anti-K2NiF4-type Ca$_{4}$Sb$_{2}$O, -2% (001) biaxial strain / PET-OMat-S (machine-learned potential) / total energy per atom referenced to zero strain: 7.054 meV/atom / average of the two in-plane principal stresses (tension taken as positive): -2.282 GPa
HfSiSe (#129), +1% (001) biaxial strain / PET-OMat-S (machine-learned potential) / lowest optical phonon frequency at Γ (imaginary shown as negative): 90.30 cm⁻¹
ZrS$_{2}$ (#137) / GW (G₀W₀@PBEsol) / theoretical VBM–CBM gap: 1.5 eV [measured: ZrS2 (1T, P-3m1): band gap 1.68 eV]
Ag$_{5}$PS$_{4}$Cl$_{2}$ (#38), -0.8% (010) biaxial strain / DFT (PBE) / total energy per atom referenced to zero strain: 0.606 meV/atom / average of the two in-plane principal stresses (tension taken as positive): -0.473 GPa
HgCd$_{7}$S$_{6}$Se$_{2}$ (#8) / r2SCAN meta-GGA / theoretical direct gap E$_{g}$,dir: 1.034 eV
InGaP2 (P3m1) / CHGNet 0.3.0+D3(BJ) (machine-learned potential) / volume per atom: 22 Å3/atom
W$_{3}$MoFe$_{8}$ (#156), +1% (10$\bar{1}$0) biaxial strain / EAM (force field) / volume per atom: 13 Å3/atom
Au$_{2}$In$_{3}$Sb (#160), -2.25% (0001) biaxial strain / DFT (PBEsol) / average DOS within approximately ±0.2 eV of the Fermi level: 0.376 states/eV per atom / average of the two in-plane principal stresses (tension taken as positive): -1.571 GPa
Y$_{3}$GaAlN$_{5}$ (#8) / DFT (PBEsol) / theoretical direct gap E$_{g}$,dir: 1.348 eV
Sc$_{3}$AlGaN$_{5}$ (#44), +1.5% (010) biaxial strain / r2SCAN meta-GGA / volume per atom: 11 Å3/atom
CoPdSi2 (P4/mmm) / DFT (PBEsol) / average DOS within approximately ±0.2 eV of the Fermi level: 0.642 states/eV per atom / average Fermi velocity: 4.353 10⁵ m/s
PbO, 2D form / DFT (PBE) / E$_{form}$: -1.1 eV atom⁻¹